Simulation summary

PBEsol predicts that Hf2ZrTiO8 in P1 has an enthalpy of formation of -3.51 eV atom⁻¹.
MACE-MPA-0 (machine-learned potential) predicts that an atomically thin sheet of ReS₆W₂ has an enthalpy of formation of -0.69 eV atom⁻¹.
PBE predicts that SSeZr in R3m (remark: doubtful: it includes the strain energy of another functional's geometry) has an enthalpy of formation of -1.34 eV atom⁻¹.
SCAN predicts that Al₂GaO₆Sc in R3 (remark: doubtful: it includes the strain energy of another functional's geometry) has an enthalpy of formation of -3.17 eV atom⁻¹.
PBEsol gives BaCaIN in Pmm2 an enthalpy of formation of -1.06 eV atom⁻¹.
PET-OMat-S (machine-learned potential) predicts that defect chalcopyrite ZnGa2S4 in I-4 has an enthalpy of formation of -0.74 eV atom⁻¹.
PBE gives C₂HfNb in Fd3̄m an enthalpy of formation of -0.84 eV atom⁻¹.
PET-MAD-S 1.6 (machine-learned potential) gives Cd3AsSb in Cmme an enthalpy of formation of 0.02 eV atom⁻¹.